First-principles data

When a 2D sheet of titanium(III) fluoride (+2% biaxial strain in its plane) is calculated with HSEsol, the computed Eg is 2.70 eV.